Simulation summary

With PBEsol, we obtain for a neutral H interstitial in rutile TiO2 (space group P42/mnm) (24-atom cell, Ti-rich) an E_f of 0.16 eV.